{"compound": "AlNb3PtW3", "space_group": "R3, #146", "method": "WC", "calculated band gap [eV]": 0.00}
{"compound": "CsO", "space_group": "Immm", "system": "at 2 GPa", "method": "DFT (LDA)", "calculated smallest direct gap [eV]": 2.001}